- rhombohedral Ge₂SiN₄ in R3m, C dopant on a N site (C_N) (site 4 of 4), C doping level: 12.5%: revPBE (remark: doubtful) calculated widest gap near the Fermi level 1.231 eV
- orthorhombic ordered Zr₀.₅Ti₀.₅GeO₄ in Immm, neutral Ti on the Zr site (Ti_Zr), simulation box of 48 atoms: LDA calculated widest gap near the Fermi level 1.160 eV, calculated gap between filled and empty levels 1.160 eV